crystal  symmetry  theory  result
intermetallic Au₃Cu₂  Fmmm, #69  r2SCAN  mass density 15.74 g/cc; mean nearest-neighbor separation 2.679 Å; mean bond length at the Au site for 12-fold coordination 2.810 Å
NiCoRuSi₂ (nickel cobalt ruthenium silicide)  Pmma, #51  r2SCAN  mass density 7.376 g/cc; mean nearest-neighbor separation 2.382 Å; a-axis length 4.868 Å; lattice constant b 3.799 Å; unit-cell parameter c 6.692 Å; mean bond length at the Co site for 10-fold coordination 2.413 Å
CsRbScAgF₆  R3, #146  PBEsol  mass density 4.642 g/cc; mean nearest-neighbor separation 2.271 Å; a-axis length 6.263 Å; unit-cell parameter c 15.33 Å; mean bond length at the Rb site for 12-fold coordination 3.137 Å; mean bond length at the Cs site for 12-fold coordination 3.137 Å
NbW3Co2Ni2Ge4  Pm  r2SCAN  mass density 12.01 g/cc; mean nearest-neighbor separation 2.419 Å; a-axis length 6.218 Å; lattice constant b 3.627 Å; unit-cell parameter c 7.174 Å; lattice angle β of the conventional cell 91.04 °
NaAgBaFeV₂O₈  P3m1, #156  r2SCAN  mass density 5.081 g/cc; mean nearest-neighbor separation 1.893 Å; a-axis length 5.495 Å; unit-cell parameter c 6.922 Å; average Na nearest-neighbor distance 2.321 Å; average Ag nearest-neighbor distance 2.288 Å
CaMnIrO4  P2/m  r2SCAN  mass density 6.788 g/cc; mean nearest-neighbor separation 2.045 Å; a-axis length 5.145 Å; lattice constant b 3.190 Å; unit-cell parameter c 5.459 Å; lattice angle β of the conventional cell 106.5 °
La₂In₂Zn₂TeSe₅  Pm, #6  HSE06  mass density 5.001 g/cc; mean nearest-neighbor separation 2.783 Å; a-axis length 9.407 Å; lattice constant b 4.293 Å; unit-cell parameter c 9.846 Å; lattice angle β of the conventional cell 104.3 °
ZrSc₂RhCu₂Al₃  Amm2, #38  r2SCAN  mass density 5.401 g/cc; mean nearest-neighbor separation 2.626 Å; a-axis length 3.600 Å; lattice constant b 12.11 Å; unit-cell parameter c 6.941 Å; mean bond length at the Zr site for 15-fold coordination 3.107 Å